First-principles data

We ran G0W0@r2SCAN on tetragonal LiBe2BS4 (No. 82) and found that its computed direct bandgap Eg,dir (G0W0 with SOC) is 4.37 eV and its computed energy of the minimum direct gap above Eg in G₀W₀ with SO coupling is 0.00 eV. When Cs2NaAsF6 (Fm-3m) is calculated with G0W0@r2SCAN (with r2SCAN's spin-orbit coupling added), the computed direct bandgap Eg,dir (G0W0 with SOC) is 7.92 eV and the computed energy of the minimum direct gap above Eg in G₀W₀ with SO coupling is 0.17 eV. When monoclinic PbSnCl4 (No. 10) is calculated with G0W0@r2SCAN (with r2SCAN's spin-orbit coupling added), the computed direct bandgap Eg,dir (G0W0 with SOC) is 4.05 eV and the computed energy of the minimum direct gap above Eg in G₀W₀ with SO coupling is 0.39 eV. We ran G0W0@r2SCAN (with r2SCAN's spin-orbit coupling added) on orthorhombic thallium calcium chloride (No. 62) and found that its computed direct bandgap Eg,dir (G0W0 with SOC) is 6.64 eV and its computed energy of the minimum direct gap above Eg in G₀W₀ with SO coupling is 0.08 eV. When monoclinic TlSe3Cl (No. 3) is calculated with G0W0@r2SCAN (with r2SCAN's spin-orbit coupling added), the computed direct bandgap Eg,dir (G0W0 with SOC) is 2.90 eV and the computed energy of the minimum direct gap above Eg in G₀W₀ with SO coupling is 0.52 eV. When cubic KSrIrH6 (No. 216) is calculated with G0W0@r2SCAN (with r2SCAN's spin-orbit coupling added), the computed direct bandgap Eg,dir (G0W0 with SOC) is 5.09 eV and the computed energy of the minimum direct gap above Eg in G₀W₀ with SO coupling is 0.06 eV. When tetragonal KMgP (No. 129) is calculated with G0W0@r2SCAN, the computed direct bandgap Eg,dir (G0W0 with SOC) is 3.07 eV and the computed energy of the minimum direct gap above Eg in G₀W₀ with SO coupling is 0.04 eV. We ran G0W0@r2SCAN (with r2SCAN's spin-orbit coupling added) on double perovskite Ba2YSbO6 (Fm-3m) and found that its computed direct bandgap Eg,dir (G0W0 with SOC) is 6.33 eV and its computed energy of the minimum direct gap above Eg in G₀W₀ with SO coupling is 0.00 eV. We ran G0W0@r2SCAN (with r2SCAN's spin-orbit coupling added) on rhombohedral IrTe6I3 (No. 167) and found that its computed direct bandgap Eg,dir (G0W0 with SOC) is 1.19 eV and its computed energy of the minimum direct gap above Eg in G₀W₀ with SO coupling is 0.00 eV. We ran G0W0@r2SCAN (with r2SCAN's spin-orbit coupling added) on orthorhombic SrCaSi (No. 62) and found that its computed direct bandgap Eg,dir (G0W0 with SOC) is 1.02 eV and its computed energy of the minimum direct gap above Eg in G₀W₀ with SO coupling is 0.02 eV. When orthorhombic SbO2(OH) (No. 43) is calculated with G0W0@r2SCAN (with r2SCAN's spin-orbit coupling added), the computed direct bandgap Eg,dir (G0W0 with SOC) is 4.20 eV and the computed energy of the minimum direct gap above Eg in G₀W₀ with SO coupling is 0.00 eV. We ran G0W0@r2SCAN (without spin-orbit coupling, for such light atoms) on Li3PH(BH4) (P1) and found that its computed direct bandgap Eg,dir (G0W0 with SOC) is 4.92 eV and its computed energy of the minimum direct gap above Eg in G₀W₀ with SO coupling is 0.94 eV.